DFT results

formula	symmetry	case	theory	Li atoms taken up per formula unit
monoclinic silicon sesquitelluride	C2/m	element: Li	the filling of voids (r²SCAN)	2